Simulation summary

1. WReS2Se2 (P-6m2): LDA near-Fermi-level density of states (DOS, window half-width ≈ 0.2 eV) 0.372 states/eV per atom
2. Ti3V2CN4 (R3m), at 12 GPa: RPBE near-Fermi-level density of states (DOS, window half-width ≈ 0.2 eV) 0.468 states/eV per atom
3. BaYAs (I4/mmm), +1% biaxial strain in the (110) plane: AM05 near-Fermi-level density of states (DOS, window half-width ≈ 0.2 eV) 0.995 states/eV per atom, E(ε) − E(0) 2.523 meV atom⁻¹, direction-averaged in-plane stress σip (positive for tension) 1.359 GPa
4. BaZn (Pm-3m): r²SCAN near-Fermi-level density of states (DOS, window half-width ≈ 0.2 eV) 0.732 states/eV per atom, average vF 6.413 10⁵ m/s
5. TiWN (P31m), +1.2% biaxial strain in the (0001) plane: r²SCAN near-Fermi-level density of states (DOS, window half-width ≈ 0.2 eV) 0.414 states/eV per atom
6. HfAgGe (I4/mmm): GGA-PBEsol near-Fermi-level density of states (DOS, window half-width ≈ 0.2 eV) 0.254 states/eV per atom
7. nickel disilicide (NiSi2) (Fm-3m): GGA-PBE near-Fermi-level density of states (DOS, window half-width ≈ 0.2 eV) 0.304 states/eV per atom, average vF 6.867 10⁵ m/s, arithmetic mean of the Voigt and Reuss shear moduli 47.37 GPa, Hill-averaged Young's modulus 128.1 GPa, elastic modulus C11 179.6 GPa, elastic modulus C12 126.3 GPa
8. 1T-PtSe2 (P-3m1): PW91 near-Fermi-level density of states (DOS, window half-width ≈ 0.2 eV) 0.234 states/eV per atom
9. TiNbVN3 (Imm2), +4.5% biaxial strain in the (100) plane: LDA near-Fermi-level density of states (DOS, window half-width ≈ 0.2 eV) 0.585 states/eV per atom, E(ε) − E(0) 69.60 meV atom⁻¹, direction-averaged in-plane stress σip (positive for tension) 24.99 GPa
10. WCoAl2 (P4/mmm): vdW-DF-C09 near-Fermi-level density of states (DOS, window half-width ≈ 0.2 eV) 0.533 states/eV per atom, average vF 4.112 10⁵ m/s
11. TlInSSe (P4/mmm), +3.6% biaxial strain in the (100) plane: GGA-PBEsol near-Fermi-level density of states (DOS, window half-width ≈ 0.2 eV) 0.540 states/eV per atom, average vF 6.857 10⁵ m/s
12. Au3AgCuIn (P-6m2), at 2.5 GPa: r²SCAN near-Fermi-level density of states (DOS, window half-width ≈ 0.2 eV) 0.267 states/eV per atom
13. TaMoC2 (Pmm2): r²SCAN near-Fermi-level density of states (DOS, window half-width ≈ 0.2 eV) 0.597 states/eV per atom, average vF 3.787 10⁵ m/s
14. ordered Zr0.25Ti0.75N (Cmmm): GGA-PBEsol near-Fermi-level density of states (DOS, window half-width ≈ 0.2 eV) 0.420 states/eV per atom
15. KInCu2O4 (Amm2): GGA-PBEsol near-Fermi-level density of states (DOS, window half-width ≈ 0.2 eV) 0.341 states/eV per atom
16. ordered Ta0.25Nb0.75N (Pm), -0.5% uniaxial strain along [010]: r²SCAN near-Fermi-level density of states (DOS, window half-width ≈ 0.2 eV) 0.272 states/eV per atom